Calculations on gaseous C5Me5 (name: pentamethylcyclopentadienyl radical) with binary-encounter-Bethe (BEB) theory on G0W0 levels//ωB97X-D3(BJ) (remark: not checked against measurements) yield a total electron ionization cross section at 8 eV of 0.257 Å², a total electron ionization cross section at 10 eV of 1.07 Å², a total electron ionization cross section at 12 eV of 1.98 Å², a total electron ionization cross section at 15 eV of 4.57 Å², a total electron ionization cross section at 20 eV of 10.7 Å² and a total electron ionization cross section at 30 eV of 19.4 Å².